Computed values

When the point defect Va_{Y}⁰ in YCu4P2 [P42/mnm, tetragonal] (supercell of 28 atoms) is calculated with r²SCAN, the near-Fermi-level density of states (DOS, window half-width ≈ 0.4 eV) is 0.221 states/eV per atom.

We ran SOGGA on D03 Fe3Ga [Fm-3m] and found that its near-Fermi-level density of states (DOS, window half-width ≈ 0.4 eV) is 0.980 states/eV per atom, its spin polarization near EF is -25.49 % and its maximum local spin moment is 2.362 Bohr magnetons. In the lab, Fe3Ga (Fm-3m) shows an ordered moment of 1.5 μB (for Fe, 298 K, site A).

When Fr2WOCl5 [I4mm, tetragonal] is calculated with GGA-PBEsol, the near-Fermi-level density of states (DOS, window half-width ≈ 0.4 eV) is 0.291 states/eV per atom.

When O substituting for N in Zr2InN [P21/m] (1 in 8) is calculated with HISS, the near-Fermi-level density of states (DOS, window half-width ≈ 0.4 eV) is 0.415 states/eV per atom.

We ran AM05 on La2Pd3AuAs4 [P-4m2, tetragonal] and found that its near-Fermi-level density of states (DOS, window half-width ≈ 0.4 eV) is 0.370 states/eV per atom.

We ran HSE on a vanadium dopant on a Nb site in TaNb2Mo3 [P4/mmm, tetragonal] (1 in every 8 substituted) and found that its near-Fermi-level density of states (DOS, window half-width ≈ 0.4 eV) is 0.637 states/eV per atom.

When HfNb2C3 [P-3m1, trigonal] is calculated with HSE, the near-Fermi-level density of states (DOS, window half-width ≈ 0.4 eV) is 0.240 states/eV per atom.

We ran HSEsol on Sr8Cu7Pd [P-6m2] (far pair) and found that its near-Fermi-level density of states (DOS, window half-width ≈ 0.4 eV) is 0.489 states/eV per atom.

When Pt5Ag3 [Amm2, orthorhombic] is calculated with GGA-PBEsol, the near-Fermi-level density of states (DOS, window half-width ≈ 0.4 eV) is 0.755 states/eV per atom.

When Ti4Si2CdSb5 [Cm] (far pair) is calculated with GGA-PBEsol, the near-Fermi-level density of states (DOS, window half-width ≈ 0.4 eV) is 0.580 states/eV per atom.

We ran GGA-PBEsol on the point defect Ir_{Pt} in RhPtSi [F-43m, cubic] (1 in every 8 substituted) and found that its near-Fermi-level density of states (DOS, window half-width ≈ 0.4 eV) is 0.370 states/eV per atom.

We ran r2SCAN-L on CrPt [P4/mmm, tetragonal] and found that its near-Fermi-level density of states (DOS, window half-width ≈ 0.4 eV) is 1.028 states/eV per atom, its spin polarization near EF is 30.90 % and its maximum local spin moment is 0.987 Bohr magnetons. Experiment gives CrPt (CuAu (L1_0) type, P4/mmm) an ordered moment of 2.24 μB (for Cr, 298 K, neutron diffraction).